According to Boltzmann equation in r²SCAN, with B's mass set to 45, calcite-type ScBO3 (temperature: 300, mass of: B, mass: 45.0) has a mean lattice thermal conductivity at 300 K by the Boltzmann equation in r2SCAN, with one element's mass changed of 17.40 W/(m K), a lattice thermal conductivity in its best direction at 300 K by the Boltzmann equation in r2SCAN, with one element's mass changed of 18.06 W/(m K), a lattice thermal conductivity in its worst direction at 300 K by the Boltzmann equation in r2SCAN, with one element's mass changed of 16.08 W/(m K), a ratio of the best direction's lattice thermal conductivity to the worst's at 300 K by the Boltzmann equation in r2SCAN, with one element's mass changed of 1.12, a mean lattice thermal conductivity with one isotope of each element at 300 K by the Boltzmann equation in r2SCAN, with one element's mass changed of 17.83 W/(m K) and a mean width of the phonons, as a share of their frequency, at 300 K by the Boltzmann equation in r2SCAN, with one element's mass changed of 1.34 %.
At the Boltzmann equation in r²SCAN+rVV10, with Zn's mass set to 112.4 level, AgZn2GaSe4 (Cm) (temperature: 300, grain: 20, mass of: Zn, mass: 112.4) shows a mean lattice thermal conductivity at 300 K by the Boltzmann equation in r2SCAN, with one element's mass changed of 1.19 W/(m K), a lattice thermal conductivity in its best direction at 300 K by the Boltzmann equation in r2SCAN, with one element's mass changed of 1.59 W/(m K), a lattice thermal conductivity in its worst direction at 300 K by the Boltzmann equation in r2SCAN, with one element's mass changed of 0.96 W/(m K), a ratio of the best direction's lattice thermal conductivity to the worst's at 300 K by the Boltzmann equation in r2SCAN, with one element's mass changed of 1.66, a mean lattice thermal conductivity with one isotope of each element at 300 K by the Boltzmann equation in r2SCAN, with one element's mass changed of 1.20 W/(m K) and a mean width of the phonons, as a share of their frequency, at 300 K by the Boltzmann equation in r2SCAN, with one element's mass changed of 4.40 %.
At the Boltzmann equation in r²SCAN, with Ca's mass set to 87.6 level, Li4Ca2MgSi2N6 (C2/m) (temperature: 300, mass of: Ca, mass: 87.6) shows a mean lattice thermal conductivity at 300 K by the Boltzmann equation in r2SCAN, with one element's mass changed of 6.10 W/(m K), a lattice thermal conductivity in its best direction at 300 K by the Boltzmann equation in r2SCAN, with one element's mass changed of 7.89 W/(m K), a lattice thermal conductivity in its worst direction at 300 K by the Boltzmann equation in r2SCAN, with one element's mass changed of 4.81 W/(m K), a ratio of the best direction's lattice thermal conductivity to the worst's at 300 K by the Boltzmann equation in r2SCAN, with one element's mass changed of 1.64, a mean lattice thermal conductivity with one isotope of each element at 300 K by the Boltzmann equation in r2SCAN, with one element's mass changed of 6.22 W/(m K) and a mean width of the phonons, as a share of their frequency, at 300 K by the Boltzmann equation in r2SCAN, with one element's mass changed of 2.30 %.
At the Boltzmann equation in r²SCAN, with Ca's mass set to 87.6 level, carlfriesite (CaTe3O8) (temperature: 300, mass of: Ca, mass: 87.6) shows a mean lattice thermal conductivity at 300 K by the Boltzmann equation in r2SCAN, with one element's mass changed of 3.93 W/(m K), a lattice thermal conductivity in its best direction at 300 K by the Boltzmann equation in r2SCAN, with one element's mass changed of 5.50 W/(m K), a lattice thermal conductivity in its worst direction at 300 K by the Boltzmann equation in r2SCAN, with one element's mass changed of 2.71 W/(m K), a ratio of the best direction's lattice thermal conductivity to the worst's at 300 K by the Boltzmann equation in r2SCAN, with one element's mass changed of 2.03, a mean lattice thermal conductivity with one isotope of each element at 300 K by the Boltzmann equation in r2SCAN, with one element's mass changed of 3.97 W/(m K) and a mean width of the phonons, as a share of their frequency, at 300 K by the Boltzmann equation in r2SCAN, with one element's mass changed of 1.69 %.
According to Boltzmann equation in r²SCAN+rVV10, with Mg's mass set to 65.4, BaSrMgP2 (Cmc21, #36) (temperature: 300, mass of: Mg, mass: 65.4) has a mean lattice thermal conductivity at 300 K by the Boltzmann equation in r2SCAN, with one element's mass changed of 2.91 W/(m K), a lattice thermal conductivity in its best direction at 300 K by the Boltzmann equation in r2SCAN, with one element's mass changed of 3.71 W/(m K), a lattice thermal conductivity in its worst direction at 300 K by the Boltzmann equation in r2SCAN, with one element's mass changed of 2.28 W/(m K), a ratio of the best direction's lattice thermal conductivity to the worst's at 300 K by the Boltzmann equation in r2SCAN, with one element's mass changed of 1.63, a mean lattice thermal conductivity with one isotope of each element at 300 K by the Boltzmann equation in r2SCAN, with one element's mass changed of 2.93 W/(m K) and a mean width of the phonons, as a share of their frequency, at 300 K by the Boltzmann equation in r2SCAN, with one element's mass changed of 1.81 %.
At the Boltzmann equation in r²SCAN, with Hg's mass set to 65.4 level, Mg2HgZn2Se5 (C2) (temperature: 300, grain: 20, mass of: Hg, mass: 65.4) shows a mean lattice thermal conductivity at 300 K by the Boltzmann equation in r2SCAN, with one element's mass changed of 4.34 W/(m K), a lattice thermal conductivity in its best direction at 300 K by the Boltzmann equation in r2SCAN, with one element's mass changed of 4.70 W/(m K), a lattice thermal conductivity in its worst direction at 300 K by the Boltzmann equation in r2SCAN, with one element's mass changed of 4.04 W/(m K), a ratio of the best direction's lattice thermal conductivity to the worst's at 300 K by the Boltzmann equation in r2SCAN, with one element's mass changed of 1.16, a mean lattice thermal conductivity with one isotope of each element at 300 K by the Boltzmann equation in r2SCAN, with one element's mass changed of 4.41 W/(m K) and a mean width of the phonons, as a share of their frequency, at 300 K by the Boltzmann equation in r2SCAN, with one element's mass changed of 1.43 %.
At the Boltzmann equation in r²SCAN+rVV10, with Cd's mass set to 200.6 level, MgCd2Se2S (Cmc21, #36) (temperature: 300, mass of: Cd, mass: 200.6) shows a mean lattice thermal conductivity at 300 K by the Boltzmann equation in r2SCAN, with one element's mass changed of 3.49 W/(m K), a lattice thermal conductivity in its best direction at 300 K by the Boltzmann equation in r2SCAN, with one element's mass changed of 3.82 W/(m K), a lattice thermal conductivity in its worst direction at 300 K by the Boltzmann equation in r2SCAN, with one element's mass changed of 3.25 W/(m K), a ratio of the best direction's lattice thermal conductivity to the worst's at 300 K by the Boltzmann equation in r2SCAN, with one element's mass changed of 1.17, a mean lattice thermal conductivity with one isotope of each element at 300 K by the Boltzmann equation in r2SCAN, with one element's mass changed of 3.56 W/(m K) and a mean width of the phonons, as a share of their frequency, at 300 K by the Boltzmann equation in r2SCAN, with one element's mass changed of 1.80 %.
According to Boltzmann equation in r²SCAN, with Tm's mass set to 87.6, Tm3Sc2Al3O12 (Ia-3d) (temperature: 300, grain: 20, mass of: Tm, mass: 87.6) has a mean lattice thermal conductivity at 300 K by the Boltzmann equation in r2SCAN, with one element's mass changed of 4.99 W/(m K), a lattice thermal conductivity in its best direction at 300 K by the Boltzmann equation in r2SCAN, with one element's mass changed of 4.99 W/(m K), a lattice thermal conductivity in its worst direction at 300 K by the Boltzmann equation in r2SCAN, with one element's mass changed of 4.99 W/(m K), a ratio of the best direction's lattice thermal conductivity to the worst's at 300 K by the Boltzmann equation in r2SCAN, with one element's mass changed of 1.00, a mean lattice thermal conductivity with one isotope of each element at 300 K by the Boltzmann equation in r2SCAN, with one element's mass changed of 5.08 W/(m K) and a mean width of the phonons, as a share of their frequency, at 300 K by the Boltzmann equation in r2SCAN, with one element's mass changed of 1.85 %.
At the Boltzmann equation in r²SCAN+rVV10, with W's mass set to 127.6 level, WTe3O12 (P-1) (temperature: 300, mass of: W, mass: 127.6) shows a mean lattice thermal conductivity at 300 K by the Boltzmann equation in r2SCAN, with one element's mass changed of 37.03 W/(m K), a lattice thermal conductivity in its best direction at 300 K by the Boltzmann equation in r2SCAN, with one element's mass changed of 43.75 W/(m K), a lattice thermal conductivity in its worst direction at 300 K by the Boltzmann equation in r2SCAN, with one element's mass changed of 32.40 W/(m K), a ratio of the best direction's lattice thermal conductivity to the worst's at 300 K by the Boltzmann equation in r2SCAN, with one element's mass changed of 1.35, a mean lattice thermal conductivity with one isotope of each element at 300 K by the Boltzmann equation in r2SCAN, with one element's mass changed of 37.82 W/(m K) and a mean width of the phonons, as a share of their frequency, at 300 K by the Boltzmann equation in r2SCAN, with one element's mass changed of 0.90 %.
At the Boltzmann equation in r²SCAN, with Ru's mass set to 190.2 level, RuP4 (P21/c, #14) (temperature: 300, mass of: Ru, mass: 190.2) shows a mean lattice thermal conductivity at 300 K by the Boltzmann equation in r2SCAN, with one element's mass changed of 20.20 W/(m K), a lattice thermal conductivity in its best direction at 300 K by the Boltzmann equation in r2SCAN, with one element's mass changed of 22.55 W/(m K), a lattice thermal conductivity in its worst direction at 300 K by the Boltzmann equation in r2SCAN, with one element's mass changed of 16.90 W/(m K), a ratio of the best direction's lattice thermal conductivity to the worst's at 300 K by the Boltzmann equation in r2SCAN, with one element's mass changed of 1.33, a mean lattice thermal conductivity with one isotope of each element at 300 K by the Boltzmann equation in r2SCAN, with one element's mass changed of 21.24 W/(m K) and a mean width of the phonons, as a share of their frequency, at 300 K by the Boltzmann equation in r2SCAN, with one element's mass changed of 0.36 %.
At the Boltzmann equation in r²SCAN+rVV10, with Zn's mass set to 9 level, MgZnTe2 (P-4m2) (temperature: 300, mass of: Zn, mass: 9.0) shows a mean lattice thermal conductivity at 300 K by the Boltzmann equation in r2SCAN, with one element's mass changed of 14.91 W/(m K), a lattice thermal conductivity in its best direction at 300 K by the Boltzmann equation in r2SCAN, with one element's mass changed of 15.30 W/(m K), a lattice thermal conductivity in its worst direction at 300 K by the Boltzmann equation in r2SCAN, with one element's mass changed of 14.11 W/(m K), a ratio of the best direction's lattice thermal conductivity to the worst's at 300 K by the Boltzmann equation in r2SCAN, with one element's mass changed of 1.08, a mean lattice thermal conductivity with one isotope of each element at 300 K by the Boltzmann equation in r2SCAN, with one element's mass changed of 15.64 W/(m K) and a mean width of the phonons, as a share of their frequency, at 300 K by the Boltzmann equation in r2SCAN, with one element's mass changed of 0.95 %.
At the Boltzmann equation in r²SCAN, with Th's mass set to 73 level, zircon ThGeO4 (temperature: 300, mass of: Th, mass: 73.0) shows a mean lattice thermal conductivity at 300 K by the Boltzmann equation in r2SCAN, with one element's mass changed of 15.43 W/(m K), a lattice thermal conductivity in its best direction at 300 K by the Boltzmann equation in r2SCAN, with one element's mass changed of 18.75 W/(m K), a lattice thermal conductivity in its worst direction at 300 K by the Boltzmann equation in r2SCAN, with one element's mass changed of 13.77 W/(m K), a ratio of the best direction's lattice thermal conductivity to the worst's at 300 K by the Boltzmann equation in r2SCAN, with one element's mass changed of 1.36, a mean lattice thermal conductivity with one isotope of each element at 300 K by the Boltzmann equation in r2SCAN, with one element's mass changed of 15.59 W/(m K) and a mean width of the phonons, as a share of their frequency, at 300 K by the Boltzmann equation in r2SCAN, with one element's mass changed of 1.10 %.
According to Boltzmann equation in r²SCAN, with Mg's mass set to 300, Mg2SnGeP4 (I-4, #82) (temperature: 300, mass of: Mg, mass: 300.0) has a mean lattice thermal conductivity at 300 K by the Boltzmann equation in r2SCAN, with one element's mass changed of 11.36 W/(m K), a lattice thermal conductivity in its best direction at 300 K by the Boltzmann equation in r2SCAN, with one element's mass changed of 11.65 W/(m K), a lattice thermal conductivity in its worst direction at 300 K by the Boltzmann equation in r2SCAN, with one element's mass changed of 10.77 W/(m K), a ratio of the best direction's lattice thermal conductivity to the worst's at 300 K by the Boltzmann equation in r2SCAN, with one element's mass changed of 1.08, a mean lattice thermal conductivity with one isotope of each element at 300 K by the Boltzmann equation in r2SCAN, with one element's mass changed of 13.03 W/(m K) and a mean width of the phonons, as a share of their frequency, at 300 K by the Boltzmann equation in r2SCAN, with one element's mass changed of 0.47 %.
At the Boltzmann equation in r²SCAN, with Ba's mass set to 40.1 level, Ba6ZrS8 (Fm-3m, #225) (temperature: 300, mass of: Ba, mass: 40.1) shows a mean lattice thermal conductivity at 300 K by the Boltzmann equation in r2SCAN, with one element's mass changed of 3.47 W/(m K), a lattice thermal conductivity in its best direction at 300 K by the Boltzmann equation in r2SCAN, with one element's mass changed of 3.47 W/(m K), a lattice thermal conductivity in its worst direction at 300 K by the Boltzmann equation in r2SCAN, with one element's mass changed of 3.47 W/(m K), a ratio of the best direction's lattice thermal conductivity to the worst's at 300 K by the Boltzmann equation in r2SCAN, with one element's mass changed of 1.00, a mean lattice thermal conductivity with one isotope of each element at 300 K by the Boltzmann equation in r2SCAN, with one element's mass changed of 3.49 W/(m K) and a mean width of the phonons, as a share of their frequency, at 300 K by the Boltzmann equation in r2SCAN, with one element's mass changed of 1.50 %.
At the Boltzmann equation in r²SCAN+rVV10, with Be's mass set to 65.4 level, Zn3BeTe4 (I-42m, #121) (temperature: 300, mass of: Be, mass: 65.4) shows a mean lattice thermal conductivity at 300 K by the Boltzmann equation in r2SCAN, with one element's mass changed of 15.74 W/(m K), a lattice thermal conductivity in its best direction at 300 K by the Boltzmann equation in r2SCAN, with one element's mass changed of 16.01 W/(m K), a lattice thermal conductivity in its worst direction at 300 K by the Boltzmann equation in r2SCAN, with one element's mass changed of 15.18 W/(m K), a ratio of the best direction's lattice thermal conductivity to the worst's at 300 K by the Boltzmann equation in r2SCAN, with one element's mass changed of 1.05, a mean lattice thermal conductivity with one isotope of each element at 300 K by the Boltzmann equation in r2SCAN, with one element's mass changed of 16.31 W/(m K) and a mean width of the phonons, as a share of their frequency, at 300 K by the Boltzmann equation in r2SCAN, with one element's mass changed of 0.72 %.
At the Boltzmann equation in r²SCAN+rVV10, with Ca's mass set to 118.7 level, CaSn4Te5 (R-3m, #166) (temperature: 300, mass of: Ca, mass: 118.7) shows a mean lattice thermal conductivity at 300 K by the Boltzmann equation in r2SCAN, with one element's mass changed of 1.27 W/(m K), a lattice thermal conductivity in its best direction at 300 K by the Boltzmann equation in r2SCAN, with one element's mass changed of 1.31 W/(m K), a lattice thermal conductivity in its worst direction at 300 K by the Boltzmann equation in r2SCAN, with one element's mass changed of 1.19 W/(m K), a ratio of the best direction's lattice thermal conductivity to the worst's at 300 K by the Boltzmann equation in r2SCAN, with one element's mass changed of 1.10, a mean lattice thermal conductivity with one isotope of each element at 300 K by the Boltzmann equation in r2SCAN, with one element's mass changed of 1.27 W/(m K) and a mean width of the phonons, as a share of their frequency, at 300 K by the Boltzmann equation in r2SCAN, with one element's mass changed of 4.63 %.